Calculations on Sc2IrAg (Fm-3m) with LAK yield a near-Fermi-level density of states (DOS, window half-width ≈ 0.2 eV) of 0.502 states/eV per atom and a mean magnitude of the group velocity on the Fermi surface of 5.137 10⁵ m/s. With TM, we obtain for WPd3 (I4/mmm) a near-Fermi-level density of states (DOS, window half-width ≈ 0.2 eV) of 0.656 states/eV per atom and a mean magnitude of the group velocity on the Fermi surface of 3.866 10⁵ m/s. With BLYP, we obtain for Al₄N₂PSb (Pm) a near-Fermi-level density of states (DOS, window half-width ≈ 0.2 eV) of 0.117 states/eV per atom. Calculations on Sb₃Se₂ (I4/mmm) with vdW-DF-cx yield a near-Fermi-level density of states (DOS, window half-width ≈ 0.2 eV) of 0.574 states/eV per atom. Calculations on SrAu₂Sn₂ (I4/mmm) with hybrid DFT (HSE06) yield a near-Fermi-level density of states (DOS, window half-width ≈ 0.2 eV) of 0.353 states/eV per atom. With DFT (LDA), we obtain for Ba2CuAu (P63/mmc) (-0.75% uniaxial strain along [1-100]) (remark: doubtful: this method may have relaxed the cell to another structure than the given one) a near-Fermi-level density of states (DOS, window half-width ≈ 0.2 eV) of 0.530 states/eV per atom, an E_strained − E_unstrained of -2.364 meV/atom and a uniaxial stress σ (positive in tension) of 0.423 GPa. With DFT (PBEsol), we obtain for RhCuTe4 (P2/m) (at 8 GPa) a near-Fermi-level density of states (DOS, window half-width ≈ 0.2 eV) of 0.446 states/eV per atom. With hybrid DFT (HSE06), we obtain for Ca₆Al₂C (C2/m) (in the Ca₆Al₂O lattice) a near-Fermi-level density of states (DOS, window half-width ≈ 0.2 eV) of 0.843 states/eV per atom. With AM05, we obtain for CoRh2Ir (I-4m2) a near-Fermi-level density of states (DOS, window half-width ≈ 0.2 eV) of 1.311 states/eV per atom, a mean magnitude of the group velocity on the Fermi surface of 3.543 10⁵ m/s, a spin polarization near the Fermi level of -14.73 % and a largest local spin magnetic moment μ_spin of 1.631 Bohr magnetons. Calculations on Zr3RhSi3Ge2 (P-62m) (on the lattice of Zr3RhGa3Ge2) with DFT (r2SCAN) yield a near-Fermi-level density of states (DOS, window half-width ≈ 0.2 eV) of 0.604 states/eV per atom. With DFT (PBEsol), we obtain for Zr₃NbAg₂ (P4/mmm) a near-Fermi-level density of states (DOS, window half-width ≈ 0.2 eV) of 1.099 states/eV per atom, a ħω_p (directional average) of 4.082 eV, an ab-plane unscreened plasma frequency of 4.416 eV, an ω_p ∥ c of 3.314 eV, a mean ρ_0 × λ over crystal directions of 10.80 10⁻¹⁶ Ω m² and an in-plane ρ_0 × λ (⊥ c) of 9.203 10⁻¹⁶ Ω m². With r2SCAN+SOC, we obtain for Lu₂AlSi₂ (Immm) a near-Fermi-level density of states (DOS, window half-width ≈ 0.2 eV) of 0.426 states/eV per atom. With hybrid DFT (HSE06), we obtain for CaZnAl (P4/nmm) a near-Fermi-level density of states (DOS, window half-width ≈ 0.2 eV) of 0.425 states/eV per atom. Calculations on La3RuZn2 (P4/mmm) (-0.8% biaxial strain in the (001) plane) with AM05 yield a near-Fermi-level density of states (DOS, window half-width ≈ 0.2 eV) of 1.087 states/eV per atom. Calculations on W₂Ru₃Ag₃ (Amm2) with DFT (r2SCAN) yield a near-Fermi-level density of states (DOS, window half-width ≈ 0.2 eV) of 0.578 states/eV per atom. With HSEsol+SOC, we obtain for Ti3InC (Cmmm) a near-Fermi-level density of states (DOS, window half-width ≈ 0.2 eV) of 0.383 states/eV per atom.